Computed values

1. the gas-phase ion-pair formation e⁻ + HOCl → ClO⁺ + H⁻ + e⁻: B2GP-PLYP-D3(BJ)//ωB97X-D3(BJ) (remark: not checked against measurements) thermodynamic energy threshold E_thr at 0 K 14.16 eV
2. gas-phase dipolar dissociation e⁻ + W(CO)5(PH3) → W(CO)5⁻ + PH3⁺ + e⁻: PBE0-D3(BJ)//ωB97X-D3(BJ) (remark: not checked against measurements) thermodynamic energy threshold E_thr at 0 K 9.20 eV
3. gas-phase ion-pair formation e⁻ + BMe(OMe)2 → BMe(OMe)⁺ + OCH3⁻ + e⁻: ωB97M-V//ωB97X-D3(BJ) (remark: not checked against measurements) thermodynamic energy threshold E_thr at 0 K 9.86 eV
4. F⁻ + CH2C channel in DEA to gaseous CH2=CF, parent molecule: 1-fluorovinyl radical: r2SCAN-D4//ωB97X-D3(BJ) (remark: not checked against measurements) thermodynamic energy threshold E_thr at 0 K 1.01 eV
5. the gas-phase dissociative electron attachment e⁻ + Ir(MeCp)(C2H4) → Ir(MeCp)⁻ + C2H4: ωB97M-V//ωB97X-D3(BJ) (remark: not checked against measurements) thermodynamic energy threshold E_thr at 0 K 1.89 eV
6. gas-phase dissociative electron attachment e⁻ + SiMe2(OiPr) → SiMe(OiPr) + CH3⁻: PBE0-D3(BJ)//ωB97X-D3(BJ) (remark: not checked against measurements) thermodynamic energy threshold E_thr at 0 K 2.39 eV
7. the gas-phase dissociative ionization e⁻ + Zr(MeCp)(OMe) → Zr(MeCp)⁺ + OCH3 + 2 e⁻: PBE0-D3(BJ)//ωB97X-D3(BJ) (remark: not checked against measurements) thermodynamic energy threshold E_thr at 0 K 10.30 eV
8. the gas-phase ion-pair formation e⁻ + ZnMe(SMe) → ZnMe⁺ + SMe⁻ + e⁻: B2GP-PLYP-D3(BJ)//ωB97X-D3(BJ) (remark: not checked against measurements) thermodynamic energy threshold E_thr at 0 K 8.86 eV
9. the gas-phase dissociative ionization e⁻ + WCl5 → WCl4⁺ + Cl + 2 e⁻: CCSD(T)//ωB97X-D3(BJ) (remark: not checked against measurements) thermodynamic energy threshold E_thr at 0 K 10.86 eV
10. gas-phase dissociative electron attachment e⁻ + TiCpCl3 → TiCpCl2 + Cl⁻: ωB97M-V//ωB97X-D3(BJ) (remark: not checked against measurements) thermodynamic energy threshold E_thr at 0 K -0.19 eV
11. the gas-phase dissociative ionization e⁻ + WSF3 → WSF2⁺ + F + 2 e⁻: r2SCAN-D4//ωB97X-D3(BJ) (remark: not checked against measurements) thermodynamic energy threshold E_thr at 0 K 13.75 eV
12. loss of Cl⁻ from CoCl(NH2) on gas-phase electron attachment to leave neutral Co(NH2): B2GP-PLYP-D3(BJ)//ωB97X-D3(BJ) (remark: not checked against measurements; an electronic state is unsure) thermodynamic energy threshold E_thr at 0 K 1.18 eV